r2SCAN+rVV10 gives the etch step (*O)2SiF2 + NH3(g) → (*O)SiF2(NH2) + *OH (NH3 breaking the Si-O back bond; once the site has reacted with 1 HF) on amorphous SiO2 with 4.1 OH per nm² (at the Si that starts bonded to F at 1.57, F at 1.58, O at 1.59 and O at 1.61 Å, whose 1.59 Å bond breaks, 1.45 nm² cell) (remark: not checked against measurements; one patch of a glass that a learned potential made; one site of one small amorphous model; other bonds change too; the surface is metastable, as it has a lower form) a reaction energy from separated reactants to product of -0.03 eV.
DFT-r2SCAN predicts that an In atom (bonded to 6 O; 3.95 Å from the defect) at an O vacancy holding one H (charge +1; as H on metal; the missing O was bonded to 1 In, 1 Ga and 2 Zn; nearest metals Ga at 1.9 Å, In at 2.3 Å, Zn at 2.6 Å, Zn at 3.1 Å and In at 3.6 Å) in amorphous InGaZnO4 (remark: not checked against measurements; a learned potential made the glass; includes a lasting rearrangement of the glass; without the cell's charged background, about 0.2 eV higher per unit of positive charge; with the core hole its sign may differ) has an initial-state In 1s core-level binding energy shift relative to the In average in the defect-free film of -0.40 eV and an initial-state contribution to the In 1s binding energy shift, referenced to the same atom with no defect present of -0.21 eV.